DFT results

According to RPBE on rescaled r2SCAN geometries, B trapped at a vacancy of Al in NiAl (nickel monoaluminide) [#221] (B neighbouring 8 Ni and 6 Al, vacancy creation included, B dissolved from rhombohedral α-B, Al removed to its elemental phase) (remark: not checked against measurements) has a solution energy (without zero-point energy) of 2.21 eV.

According to optB86b-vdW on r2SCAN geometries, a Co-on-C substitution in MoC (molybdenum monocarbide) [#187] (rich limits from the elemental reference phases or the onset of spontaneous vacancy formation, neglecting secondary compound phases) (remark: not checked against measurements) has a solution energy (Mo-rich, Co from bulk Co) of 4.36 eV and a solution energy (C-rich, Co from bulk Co) of 4.81 eV.

At the r2SCAN on rescaled RPBE geometries level, N trapped at a vacancy in Fe [Im-3m] (ferromagnetic, N next to 5 Fe, including the vacancy's formation, N taken from NH3 with release of H2) (remark: not checked against measurements; this functional tends to overestimate metals' moments) shows a solution energy (without zero-point energy) of 2.37 eV and a solution energy (with zero-point energy from RPBE) of 1.94 eV.

At the PBEsol on r2SCAN geometries level, a Pt-on-Ru substitution in RuAl (ruthenium aluminide) [#221] (rich limits from the elemental reference phases or the onset of spontaneous vacancy formation, neglecting secondary compound phases) (remark: not checked against measurements) shows a solution energy (Ru-rich, Pt from bulk Pt) of -1.42 eV and a solution energy (Al-rich, Pt from bulk Pt) of -2.67 eV.

At the r2SCAN+rVV10 level, one Kr atom in glassy phosphosilicate network of composition Si32P4O74 with 0.125 P atoms per Si (lowest-energy interstitial site of one cell, centre 3.29 Å from the nearest pristine host atom, shortest contact with the host Kr···O 3.32 Å) (remark: not checked against measurements; the glass is a bond-switching model) shows a solution energy (from the free gas, negative if bound) of -0.32 eV and a zero-point correction to the solution energy of 0.01 eV.

At the r2SCAN+rVV10 on rescaled r2SCAN geometries level, F trapped at a vacancy of Si in Mo3Si (trimolybdenum silicide) [#223] (F neighboring 5 Mo, incl. Si vacancy formation, μ_F from HF with H2 as product, μ_Si from pure Si) (remark: not checked against measurements) shows a solution energy (without zero-point energy) of 5.35 eV and a solution energy (with zero-point energy from r2SCAN) of 5.29 eV.

At the optB86b-vdW on r2SCAN geometries level, a Mo-on-Ti substitution in TiAl3 (titanium trialuminide) [#139] (rich limits from the elemental reference phases or the onset of spontaneous vacancy formation, neglecting secondary compound phases) (remark: not checked against measurements) shows a solution energy (Ti-rich, Mo from bulk Mo) of 0.20 eV and a solution energy (Al-rich, Mo from bulk Mo) of -1.41 eV.

According to r2SCAN+rVV10 on rescaled r2SCAN geometries, S trapped at a vacancy of Ni in NiSi [Pnma] (S next to 4 Si and 1 Ni, including the vacancy's formation, S taken from S2 gas, removed Ni referred to the pure element) (remark: not checked against measurements) has a solution energy (without zero-point energy) of 2.82 eV and a solution energy (with zero-point energy from r2SCAN) of 2.85 eV.

According to PBEsol on r2SCAN geometries, potassium interstitial in amorphous Na2Si2O5 (q = +1, EF = Eg/2 above the VBM, average of the lowest-energy sites of all cells) (remark: not checked against measurements; a learned potential made the glass) has a solution energy (against bulk K) of -1.60 eV and a solution energy (against a free K atom) of -2.53 eV.

At the RPBE on r2SCAN geometries level, a Ni-on-N substitution in MoN (molybdenum mononitride) [#62] (remark: not checked against measurements; the perfect host can distort, which makes this less sure) shows a solution energy (against bulk Ni and N2) of 3.25 eV.

At the r2SCAN meta-GGA level, a Co-on-Hf substitution in HfN (hafnium nitride) [#225] (remark: not checked against measurements) shows a solution energy (against bulk Co and bulk Hf) of 2.71 eV.

At the r2SCAN meta-GGA level, copper interstitial in amorphous WN (inserted into the largest voids, then relaxed, average over sites) (remark: not checked against measurements; a learned potential made the glass) shows a solution energy (against bulk Cu) of 0.90 eV.

At the r2SCAN meta-GGA level, Ta at an interstitial site in TiSi2 (titanium disilicide) [#70] (remark: not checked against measurements; a lower, disordered structure isn't counted; it pushes an atom of Ti off its site) shows a solution energy (against bulk Ta) of 2.75 eV.

At the optB86b-vdW on r2SCAN geometries level, an Al-on-Nb substitution in Nb2N (diniobium nitride) [#162] (rich limits from the elemental reference phases or the onset of spontaneous vacancy formation, neglecting secondary compound phases) (remark: not checked against measurements) shows a solution energy (Nb-rich, Al from bulk Al) of 1.30 eV and a solution energy (N-rich, Al from bulk Al) of -0.27 eV.

According to HSE06 on r2SCAN geometries, an extra Cd atom in organosilicate glass (SiCOH) whose bridges are one-quarter CH2 (net charge 0, mean of per-cell minimum-energy sites) (remark: not checked against measurements; the glass is a bond-switching model) has a solution energy (against a free Cd atom) of 0.06 eV.

According to r2SCAN meta-GGA, an interstitial Ga atom in phosphosilicate glass with P/Si ratio 1/8 (q = +2, EF = Eg/2 above the VBM, average of the lowest-energy sites of all cells) (remark: not checked against measurements; the glass is a bond-switching model) has a solution energy (against bulk Ga) of 3.13 eV and a solution energy (against a free Ga atom) of 0.29 eV.